DFT results

WCo5Al4 (P4/mmm, No. 123), (110) face, d_slab = 5.9 Å
functional: HSE06
remark: doubtful: it includes the strain energy of another functional's geometry
surface energy per unit area: 2.80 J/m²

Li2SrAsH (Cmcm, No. 63), (100) face, d_slab = 4.2 Å
functional: HISS
remark: doubtful: it includes the strain energy of another functional's geometry
surface energy per unit area: 0.68 J/m²